| Compound | Symmetry | System | Theory | Remark | Energy of substitution [eV] |
|---|---|---|---|---|---|
| trigonal In3B3P5As | P3m1, no. 156 | Ga dopant on a B site (Ga_B) (next to 3 As and 1 P), 1 in 9 | r2SCAN meta-GGA | - | -1.40 |
| A15 Ta3Au | - | Zr dopant on a Ta site (Zr_Ta), 1 in 24 | r2SCAN meta-GGA | - | -0.34 |
| monoclinic ordered In0.5Ga0.5P0.5Sb0.5 | Cm, no. 8 | Cd dopant on an In site (Cd_In) (next to 1 P and 3 Sb), 1 in 9 | r2SCAN+SOC | - | 0.53 |
| CaLaPd5P2 | P4/mmm | Y substituting for La, 1 in 4 | DFT (PBEsol) | - | 0.04 |
| C54-titanium disilicide | - | Cd dopant on a Ti site (Cd_Ti), 1 in 12 | DFT (PBEsol) | - | 4.16 |
| tetragonal Ir2AgZn9 | P4/mmm, no. 123 | Al dopant on a Zn site (Al_Zn) (site 1 of 4), 1 in 36 | r2SCAN+rVV10 | doubtful: it includes the strain energy of another functional's geometry | 0.12 |
| cubic Ir2ZnGa | Fm-3m, no. 225 | Sn dopant on a Ga site (Sn_Ga), 1 in 8 | AM05 | doubtful: it includes the strain energy of another functional's geometry | 0.61 |
| w-BN | P63mc | As substituting for B, 1 in 36 | r2SCAN+SOC | - | 12.61 |
| ZnAl2Se4 | I-42m | Sn substituting for Al, 1 in 10 | HSE06 hybrid DFT | doubtful: it includes the strain energy of another functional's geometry | 2.44 |
| monoclinic Cd2Zn4S3Se3 | Pm, no. 6 | Cl dopant on a Se site (Cl_Se) (site 2 of 3), 1 in 6 | r2SCAN meta-GGA | - | 0.98 |
| monoclinic ordered In0.125Al0.875P0.25As0.75 | Pm, no. 6 | Pb dopant on an Al site (Pb_Al) (site 6 of 7), 1 in 14 | r2SCAN meta-GGA | - | 2.30 |
| monoclinic ordered W0.5Mo0.5Pt | Pm, no. 6 | Ta dopant on a Mo site (Ta_Mo) (next to 2 Mo, 8 Pt and 2 W), 1 in 8 | PET-OMat-S (machine-learned potential) | - | -0.64 |
| orthorhombic NbIr | Pmma, no. 51 | Ga dopant on an Ir site (Ga_Ir) (site 1 of 2), 1 in 12 | PET-MAD-S 1.6 (machine-learned potential) | - | 0.82 |
| orthorhombic CsGdMnSe3 | Cmcm, no. 63 | I dopant on a Se site (I_Se) (next to 2 Mn), 1 in 18 | DFT (PBEsol) | not the ground state | 0.75 |
| trigonal Sn2Ge9Si | P3m1, no. 156 | In dopant on a Ge site (In_Ge) (site 7 of 9), 1 in 36 | SevenNet-0 (machine-learned potential) | - | 0.28 |
| tetragonal ordered Ta0.75Nb0.25Mo | P4/mmm, no. 123 | Zr dopant on a Ta site (Zr_Ta) (site 3 of 3), 1 in 12 | r2SCAN meta-GGA | - | 0.71 |
| cubic Hg3Se2Cl2 | I2_13, no. 199 | Bi dopant on a Se site (Bi_Se), 1 in 8 | DFT (PBEsol) | - | 1.37 |
| tetragonal ordered Hf0.8Ti0.2C | I4/m, no. 87 | Sc dopant on a Ti site (Sc_Ti), 1 in 4 | DFT (PBEsol) | - | 0.55 |
| hexagonal Zr3O | P6_322, no. 182 | H dopant on an O site (H_O), 1 in 6 | r2SCAN meta-GGA | - | 5.54 |
| cubic Ni3AuC | Pm-3m, no. 221 | Ga dopant on an Au site (Ga_Au), 1 in 8 | HSE06 hybrid DFT | doubtful: the run may have ended in a false, metastable or unconverged electronic or spin state | -1.91 |
| triclinic Al3NPAs | P1, no. 1 | Sb dopant on a P site (Sb_P) (site 2 of 2), 1 in 8 | PET-MAD-S 1.6 (machine-learned potential) | - | 2.17 |
| orthorhombic ordered Sn0.25Si1.25Ge0.5C | Pmm2, no. 25 | B dopant on a C site (B_C) (site 1 of 4), 1 in 16 | HSE06 hybrid DFT | - | -0.61 |
| orthorhombic Ca2Zn3Ga4Si | C222, no. 21 | In dopant on a Ga site (In_Ga) (site 2 of 3), 1 in 12 | r2SCAN meta-GGA | - | 0.23 |
| kesterite CZGeS | - | Ga dopant on a Ge site (Ga_Ge), 1 in 4 | DFT (PBEsol) | - | -0.63 |